TaRb2SCl5 in I4mm, no. 107, As_S, substituted fraction x = 1/4 by r2SCAN+D3(BJ)-ATM => net spin magnetisation per cell 1 μB, maximum atom-resolved spin moment 0.397 μB
La2AgSi3 in Fmmm, neutral Si vacancy (site 1 of 2), 24-atom cell by PBEsol => N(E) within ~0.4 eV of EF 0.545 states/eV per atom
rock-salt yttrium antimonide by r²SCAN => bulk modulus K 64 GPa [lab value: bulk modulus 66 GPa (NaCl type)]
NbTiHfN3 (11-20) surface in P3m1, no. 156, 6.2 Å thick film by PBEsol => surface energy per unit area 2.8 J/m2
Sc4Co2Au in R-3m, (0001) surface, 21.3 Å film by r2SCAN+rVV10 => vacuum work function 2.8 eV
Co4Cr (110) surface in I4/m, no. 87, 3.9 Å thick film by r²SCAN => magnetic moment 2.0 μ_B/atom
Al3Ni2Ru in P-3m1, no. 164, neutral v_Al (next to 5 Ni and 3 Ru), relative to the pure elements, supercell of 36 atoms by PBEsol => formation energy 2.8 eV
Mn3Zn2Ga2 in C2/m, (100) surface, 13.4 Å film by HSE06 (remark: doubtful) => vacuum work function 4.0 eV
monoclinic ferric arsenate (001) surface in P21/c, no. 14, 11.0 Å thick film by r²SCAN (remark: not the ground state) => magnetic moment 0.7 μ_B/atom
rhombohedral chromium(III) chloride in R-3, no. 148, two-dimensional (2D) nanosheet, number of layers: 1 by r2SCAN+rVV10 => ionization energy 7.4 eV
Ti2TaCo3 in P4/mmm, (101) surface, 5.5 Å film by EAM (force field) => surface energy per unit area 2.0 J/m2
IrLaCa2Sr in P4/mmm, no. 123 by r²SCAN => N(E) within ~0.4 eV of EF 0.697 states/eV per atom